Simulation summary

SCAN gives ordered Sn₀.₅Ge₀.₅As₂Te₄ (No. 12) (remark: doubtful: it includes the strain energy of another functional's geometry) a formation energy of 0.0 eV/atom. HSE06 predicts that SbAl₃N₂P₂ (No. 156) (remark: doubtful: it includes the strain energy of another functional's geometry) has a formation energy of -0.4 eV/atom. r²SCAN predicts that Ti₂Cr₂AlC₃ MAX phase (remark: doubtful: it includes the strain energy of another functional's geometry) has a formation energy of -0.6 eV/atom. LDA predicts that C₁₀H₇I₂NO₃S (No. 2) (remark: doubtful: it includes the strain energy of another functional's geometry) has a formation energy of -0.3 eV/atom. r²SCAN predicts that Na₂CaMnP₂O₈ (No. 164) has a formation energy of -2.6 eV/atom. MACE-MPA-0 (machine-learned potential) predicts that TiAg₅ (No. 123) has a formation energy of 0.0 eV/atom. PBEsol predicts that ordered Sr₀.₇₅Ca₀.₂₅O (No. 221) has a formation energy of -2.9 eV/atom. PET-OMat-S (machine-learned potential) gives ordered Sc₀.₅Ga₂.₅BN₄ (No. 156) a formation energy of -0.5 eV/atom. r²SCAN gives In₆PN₂Sb₃ (No. 8) a formation energy of 0.1 eV/atom. AM05 predicts that ordered Ta₀.₅Nb₀.₅Se₄ (No. 89) has a formation energy of -0.6 eV/atom. HSE06 predicts that Mg3NiAu2 (P4/mmm) (remark: doubtful: it includes the strain energy of another functional's geometry) has a formation energy of -0.4 eV/atom. r²SCAN predicts that CdBe₃S₃Se (No. 38) has a formation energy of -0.9 eV/atom. PBEsol predicts that Mo₃RuIrPt (No. 38) has a formation energy of -0.1 eV/atom. SevenNet-l3i5 (machine-learned potential) gives In8P3Sb5 (C222) a formation energy of 0.1 eV/atom. HSE06 predicts that Tl3NbO4 (I-42m) has a formation energy of -1.6 eV/atom. TM gives Co₂Ag₂Cu₃ (No. 160) (remark: doubtful: it includes the strain energy of another functional's geometry) a formation energy of 0.2 eV/atom. PET-OMat-S (machine-learned potential) gives TaPd6Al (P4/mmm) a formation energy of -0.6 eV/atom. HSE06+D3(BJ) predicts that Zr3SSe3Te2 (P3m1) (remark: doubtful: it includes the strain energy of another functional's geometry) has a formation energy of -1.4 eV/atom. MACE-MPA-0 (machine-learned potential) gives NbMoGa₆ (No. 123) a formation energy of -0.2 eV/atom. RPA@r²SCAN gives LaMoN₂ (No. 166) (remark: doubtful: it includes the strain energy of another functional's geometry) a formation energy of -0.7 eV/atom. PET-OMat-S (machine-learned potential) predicts that V₃Cr₃Ge₂ (No. 155) has a formation energy of -0.3 eV/atom. PET-MAD-S 1.6 (machine-learned potential) gives BaPdSb₂ (No. 63) a formation energy of -0.9 eV/atom. r²SCAN predicts that HfZr₂Zn₃ (No. 139) (I4/mmm configuration, 56% heteroatomic pairs) has a formation energy of -0.3 eV/atom. PET-OMat-S (machine-learned potential) gives Zr₄HfCrN₆ (No. 12) a formation energy of -1.4 eV/atom. PET-OMAD-S (machine-learned potential) predicts that Zr₂Cu₃AgSi₄ (No. 21) has a formation energy of -0.5 eV/atom. LDA predicts that Cs4In4As3P (P1) (remark: doubtful: it includes the strain energy of another functional's geometry) has a formation energy of -0.4 eV/atom. MS2 predicts that Na₄HgP₂ (No. 166) (remark: doubtful: it includes the strain energy of another functional's geometry) has a formation energy of -0.4 eV/atom. SevenNet-l3i5 (machine-learned potential) predicts that Zr₂VCr₂N₅ (No. 160) has a formation energy of -1.0 eV/atom. LDA gives VTaGe (No. 139) (remark: doubtful: it includes the strain energy of another functional's geometry) a formation energy of -0.1 eV/atom. PBEsol predicts that Ti₅Zr (No. 38) has a formation energy of 0.0 eV/atom. PBEsol predicts that WGaBr₆ (No. 216) has a formation energy of -0.6 eV/atom. PBEsol predicts that BaLaFeTaO₆ (No. 8) has a formation energy of -2.8 eV/atom.